Calculated properties

thermal NiCp2/H2O2 ALD of Ni on Ni(111) (doses: 10 Pa for 2 s then 100 Pa for 10 s, with 5 s purges) was studied in a mean-field microkinetic model on optB88-vdW//rev-vdW-DF2 (worse than guessing on published processes) (remark: this model missed its lab check; the model has no sink for the precursor's carbon, so any that stays limits growth; no sign that the precursor is stable), where its ALD window upper limit (scan range 50–400 °C) equals 400 °C.
Within ωB97M-V/SMD//B3LYP-D4 with no outer waters, aqueous [Ti(C7H5O3)(OH)(H2O)3]²⁺ (distorted octahedral, singlet, ligand bound by 1 carboxyl O and 1 phenolic O, protonated at carboxyl O; ligand, in any protonation state: salicylate) is found to have an IAO net charge q(Ti) of 1.53 e, an intrinsic atomic orbital charge on the salicylate ligand of -0.08 e, an IAO fragment charge of the hydroxido ligand of -0.19 e, a mean net charge per inner-sphere water molecule in the intrinsic atomic orbital basis of 0.25 e and a net atomic charge of the most positive H from IAO population analysis of 0.457 e.